Simulation summary

Within r²SCAN, Zn2CdS3 [I-4m2] (+2.25% biaxial (001) strain at constant perpendicular cell length) is found to have a mean nearest-neighbor separation of 2.411 angstrom, a shortest bond length from Cd to its first coordination sphere of 2.558 angstrom and a largest Cd–ligand distance in the first coordination shell of 2.558 angstrom.
Within HSE, RbSrSb [P4/nmm] (on the lattice of RbSrAs) is found to have a mean nearest-neighbor separation of 3.281 angstrom and an average distance from the Sb site to its 5 nearest neighbors of 3.257 angstrom.
Ga2CS [I-42d] (-3.6% biaxial (100) strain at constant perpendicular cell length) was studied in r²SCAN (remark: doubtful: two programs disagree under PBEsol), where its mean nearest-neighbor separation equals 2.036 angstrom, its shortest bond length from C to its first coordination sphere equals 1.932 angstrom and its largest C–ligand distance in the first coordination shell equals 1.934 angstrom.
Cu3Ru5 [P-6m2] (fixed Ru5Pt3 cell) was studied in r²SCAN, where its mean nearest-neighbor separation equals 2.676 angstrom and its average distance from the Cu site to its 12 nearest neighbors equals 2.735 angstrom.
Ga3CuP2S2 [P-4m2] (fixed CuIn3P2S2 cell) was studied in r²SCAN, where its mean nearest-neighbor separation equals 2.477 angstrom and its average distance from the Ga site to its 4 nearest neighbors equals 2.480 angstrom.
Within r²SCAN+D3(BJ), ordered InSbS1.5Se1.5 [R3m] (fixed Bi2Sb2S3Se3 cell) is found to have a mean nearest-neighbor separation of 2.708 angstrom and an average distance from the In site to its 6 nearest neighbors of 2.782 angstrom.
NaPN2 [I-42d] (fixed CuPN2 cell) was studied in r²SCAN, where its mean nearest-neighbor separation equals 1.745 angstrom and its average distance from the Na site to its 4 nearest neighbors equals 2.174 angstrom.
Within GGA-PBEsol, SnCdNa2STe3 [Cm] (fixed Na2ZnSnSTe3 cell) is found to have a mean nearest-neighbor separation of 2.614 angstrom and a mean first-shell distance ⟨R⟩ for the Cd site of 2.536 angstrom.